DFT results

r²SCAN gives Ag solute at the Σ7(321)[-111] STGB of fcc Rh (Rh substitutional site, 2.4 Å off the boundary plane, 1 solute/0.81 nm²) (remark: this method missed its lab check) a segregation energy from a substitutional site in bulk Rh (negative if bound) of -0.16 eV.